Computed values

Q: What does r2SCAN-D4//ωB97X-D3(BJ) give for the gas-phase ligand exchange Cu(Me-amd) + AlCl3 → CuCl + Al(Me-amd)Cl2 (Me-amd: N,N'-dimethylacetamidinate) (remark: not checked against measurements)?
A: The transition-state enthalpy at 298 K (relative to the separated reactants, singlet path, step 2 of 2) is -232.1 kJ/mol.

Task: estimate the PW6B95-D3(BJ)//ωB97X-D3(BJ) (ωB97X-V for some structures) result for gas-phase ligand exchange between MoF₆ and AlI₃ to form MoF₅I and AlFI₂ (remark: not checked against measurements).
Answer: transition-state enthalpy at 298 K (relative to the separated reactants, singlet path, step 2 of 2) -14.3 kJ/mol

Task: estimate the r2SCAN-D4//ωB97X-D3(BJ) (ωB97X-V for some structures) result for the gas-phase oxygen transfer Ru(PhEt) + N2O → RuO(PhEt) + N2 (PhEt: ethylbenzene) (remark: the same calculation in ωB97M-V missed its lab check on activation energies; a lower saddle may exist).
Answer: transition-state enthalpy at 298 K (relative to the separated reactants, triplet path, step 1 of 2) -45.8 kJ/mol

Task: estimate the r2SCAN-D4//ωB97X-D3(BJ) result for the gas-phase silylation RuCp2 + SiH4 → Ru(SiH3)Cp + CpH (remark: not checked against measurements).
Answer: transition-state enthalpy at 298 K (relative to the separated reactants, singlet path, step 2 of 2) 137.0 kJ/mol

Task: estimate the ωB97M-V//ωB97X-D3(BJ) result for the gas-phase insertion MoH2Cp2 + SiCl2 → MoH(SiHCl2)Cp2 (remark: this method missed its lab check on activation energies; part of the path wasn't followed, so the barrier may be higher).
Answer: transition-state enthalpy at 298 K (relative to the separated reactants, singlet path) 19.5 kJ/mol

Task: estimate the r2SCAN-D4//ωB97X-D3(BJ) result for the gas-phase reaction Al(CH3)3 + Si(OH)3(Si(OH)3) → Al(Si(OH)3)(CH3)2 + Si(OH)3(CH3) (second reactant: a molecular model of an oxygen vacancy, which is an Si-Si bond; surface modeled: silica) (remark: not checked against measurements; another of the model's groups binds in the highest saddle, which may lie too low).
Answer: transition-state enthalpy at 298 K (relative to the separated reactants, singlet path, step 1 of 2) 19.1 kJ/mol

Q: What does PBE0-D3(BJ)//ωB97X-D3(BJ) give for the gas-phase addition MoO2Br2 + HCHO → Mo(HCOO)(OH)Br2 (remark: not checked against measurements)?
A: The transition-state enthalpy at 298 K (relative to the separated reactants, triplet path, step 1 of 2) is 211.1 kJ/mol.

Task: estimate the r2SCAN-D4//ωB97X-D3(BJ) result for the gas-phase reaction SiCl(CH3)3 + Si(NH2)4 → Si(CH3)3(NH2) + SiCl(NH2)3 (second reactant: a molecular model of an amino group; surface modeled: silicon nitride) (remark: not checked against measurements).
Answer: transition-state enthalpy at 298 K (relative to the separated reactants, singlet path, step 1 of 2) 73.4 kJ/mol

Task: estimate the PW6B95-D3(BJ)//ωB97X-D3(BJ) result for the gas-phase reaction Hf(MeCp)2(CH3)2 + HOSiH2OSiH2OH → Hf(OSiH2OSiH2OH)(MeCp)(CH3)2 + MeCpH (path: direct proton transfer from the second OH; second reactant: a molecular model of a pair of neighbouring silanols; surface modeled: silica; MeCpH: 1-methylcyclopentadiene) (remark: not checked against measurements; part of the path wasn't followed, so the barrier may be higher).
Answer: transition-state enthalpy at 298 K (relative to the separated reactants, singlet path, step 2 of 2) 38.6 kJ/mol

Q: What does PBE0-D3(BJ)//ωB97X-D3(BJ) give for the gas-phase silylation Rh(hfac)(CO)2 + Si2H6 → Rh(SiH3)(CO)2 + SiH3OC(CF3)(CHC(CF3)(O)) (hfac: hexafluoroacetylacetonate) (remark: not checked against measurements)?
A: The transition-state enthalpy at 298 K (relative to the separated reactants, singlet path, step 2 of 2) is 91.8 kJ/mol.

Q: What does PW6B95-D3(BJ)//ωB97X-D3(BJ) give for gas-phase ligand exchange between BCl₃ and AlH₃ to form BHCl₂ and AlH₂Cl (remark: not checked against measurements)?
A: The transition-state enthalpy at 298 K (relative to the separated reactants, singlet path, step 2 of 2) is -101.9 kJ/mol.

Q: What does PW6B95-D3(BJ)//ωB97X-D3(BJ) give for the gas-phase abstraction pathway from RhCl(CO)₂ + H to Rh(CO)₂ + HCl (remark: the same calculation in ωB97M-V missed its lab check on activation energies; the saddle lies below the separated products; part of the path wasn't followed, so the barrier may be higher)?
A: The transition-state enthalpy at 298 K (relative to the separated reactants, doublet path) is -113.0 kJ/mol.

Q: What does ωB97M-V//ωB97X-D3(BJ) give for the gas-phase abstraction pathway from HfI₄ + H to HfI₃ + HI (remark: this method missed its lab check on activation energies; the saddle lies below the separated products; a lower saddle may exist; part of the path wasn't followed, so the barrier may be higher; strong spin-orbit coupling is left out)?
A: The transition-state enthalpy at 298 K (relative to the separated reactants, doublet path) is 38.6 kJ/mol.

Task: estimate the PW6B95-D3(BJ)//ωB97X-D3(BJ) result for the gas-phase ligand metathesis Ir(acac)(CO)₂ + BH₃ → IrH(CO)₂ + BH₂OC(CH₃)(CHC(CH₃)(O)) (acac: acetylacetonate) (remark: not checked against measurements).
Answer: transition-state enthalpy at 298 K (relative to the separated reactants, singlet path, step 2 of 2) -43.4 kJ/mol

Task: estimate the r2SCAN-D4//ωB97X-D3(BJ) result for the gas-phase protolysis Ru(CH3)Cp(CO)2 + HCl → RuCpCl(CO)2 + CH4 (remark: the same calculation in ωB97M-V missed its lab check on activation energies; one step's saddle wasn't found in DFT).
Answer: transition-state enthalpy at 298 K (relative to the separated reactants, singlet path, step 1 of 2) 78.2 kJ/mol

Task: estimate the CCSD(T)//ωB97X-D3(BJ) result for the gas-phase ligand exchange TiCl4 + SiH2Cl2 → TiHCl3 + SiHCl3 (remark: not checked against measurements; part of the path wasn't followed, so the barrier may be higher; its basis overbinds saddles with such heavy atoms, so the barrier is probably too low).
Answer: transition-state enthalpy at 298 K (relative to the separated reactants, singlet path) 112.6 kJ/mol